Simulation summary

Q: What does r2SCAN+rVV10 give for Ba₂Ni₂Ga (R3̄m)?
A: The magnetic moment per atom is 0.2 μB/atom.

Task: estimate the r2SCAN+U result for Sr(VO)₂(PO₄)₂ (Fdd2).
Answer: magnetic moment per atom 0.1 μB/atom